| Compound | Space group | System | Theory | Result |
|---|---|---|---|---|
| Hf<sub>4</sub>AuC<sub>2</sub>S | P-6m2 | neutral Kr interstitial, cell size N<sub>atoms</sub> = 32 | HSE06 hybrid DFT | density of states within about 0.4 eV of the Fermi level 0.259 states/eV per atom |
| TaNbFe2B2 | Amm2 | C substituting for B (site 1 of 2), 1 in 10 | OFR2 | density of states within about 0.4 eV of the Fermi level 0.372 states/eV per atom; spin polarisation near the Fermi level -8.94 %; net spin moment of the cell 19.89 μB; largest spin moment on one atom 2.241 μB |
| KBaTa2O6 | I4/mmm | N substituting for O, 1 in 18 | DFT (PBEsol) | density of states within about 0.4 eV of the Fermi level 0.145 states/eV per atom |
| TaNbW4Mo2 | P-4m2 | Zr substituting for W (site 1 of 3), 6.25% Zr | HSE06 hybrid DFT | density of states within about 0.4 eV of the Fermi level 0.397 states/eV per atom |